Simulation summary

Q: What does r2SCAN give for neutral antisite tin on the gold sublattice in AuSnSb [F-43m] (cell size N_atoms = 24)?
A: The near-Fermi-level density of states (DOS, window half-width ≈ 0.4 eV) is 0.343 states/eV per atom.

Q: What does HSE06 give for the (100) surface of CaPd2GeSi [I4mm] (4.2 Å film) (remark: doubtful)?
A: The near-Fermi-level density of states (DOS, window half-width ≈ 0.2 eV) is 0.487 states/eV per atom.